Simulation summary

crystal & functional & remark & zero-point correction to the barrier to pass through the sheet from where it lands (from above) [eV] \\
\hline
one S atom on free-standing monolayer 1H-WS2 with one S vacancy in the upper face & r2SCAN+rVV10 & bonds of the sheet break open; the guest pulls one of the sheet's atoms from its place; the atom probably desorbs more easily than it passes; changing places with one of the sheet's atoms may be far easier & 0.00 \\